DFT results

| compound | space group | theory | shear modulus [GPa] | Young's modulus [GPa] |
|---|---|---|---|---|
| Li11CoGa4 | P-43m | r²SCAN | 23 | 56 |
| SrAg2F4 | P4/mmm | r2SCAN+rVV10 | 15 | 42 |